LDA run on cubic Na3Sb (Fm-3m), -1% uniaxial deformation along [001] finished: E(ε) − E(0) = 0.095 meV/atom, uniaxial stress σ (positive in tension) = -0.103 GPa
PBEsol run on SnCdPb3S5 (R3m), -1% uniaxial deformation along [0001] finished: E(ε) − E(0) = 0.422 meV/atom, uniaxial stress σ (positive in tension) = -0.557 GPa
LDA run on Zn3Mg2Te5 (I-4m2), uniaxial strain ∥ [110]: +1.5%, transverse dimensions constant finished: E(ε) − E(0) = 1.298 meV/atom, uniaxial stress σ (positive in tension) = 0.922 GPa
r2SCAN run on Bi2Ca2Sr2S (I4/mmm), -3% uniaxial deformation along [001] finished: E(ε) − E(0) = 8.592 meV/atom, uniaxial stress σ (positive in tension) = -2.798 GPa